Calculated properties

compound	symmetry	theory	result
tetragonal Ga5 Rh1 Sc1	P4/mmm, no. 123	MS1	density of states within about 0.2 eV of the Fermi level 0.294 states/eV per atom
MgWRu2	P4/mmm	WC	density of states within about 0.2 eV of the Fermi level 0.378 states/eV per atom; mean Fermi velocity 4.167 10⁵ m/s